{"compound": "hole in corundum-structured Ga₂O₃ under strains of −1% and +1%", "method": "PBEsol with a tuned U", "self-trapping energy [eV]": 0.502, "hopping barrier [eV]": 0.407, "optical depth [eV]": 2.14}